Calculated properties

formula; symmetry; case; theory; result; expt.
SnWS₂Se₂; -; free-standing 2D crystal; r²SCAN; work function 5.43 eV; -
V₉FeO₁₅F₅; Amm2, orthorhombic; -; r²SCAN; largest spin moment on one atom 4.090 μB; -
Cs₂NaCuO₂; C2/m, monoclinic; -; PBEsol; mean distance from the Na site to its 2 nearest neighbours 2.196 Å; -
BiScO₃; R3m, rhombohedral; -; PBE; "density 6.624 g/cm³; mean distance to the nearest neighbour 2.067 Å; lattice constant a 5.892 Å; lattice constant c 7.554 Å; mean distance from the Sc site to its 6 nearest neighbours 2.142 Å"; -
NbAl₂; I4/mmm, tetragonal; -; PBEsol; "density 5.032 g/cm³; mean distance to the nearest neighbour 2.736 Å; lattice constant a 3.093 Å; lattice constant c 10.13 Å; mean distance from the Nb site to its 14 nearest neighbours 2.954 Å"; -
HfO2; P42/nmc; -2% biaxial strain in the (110) plane; GW (G₀W₀@PBE); calculated smallest direct gap 6.286 eV; unstrained HfO2 (phase not stated): smallest direct gap = 5.9 eV
Co₂Ni; I4/mcm, tetragonal; -; EAM (force field); volume 11.7 Å³/atom; -
BaSrTi₂O₆; Cm, monoclinic; +1.6% (010) biaxial strain, out-of-plane dimension fixed; PBEsol; mean electron mass 1.05 m_e; -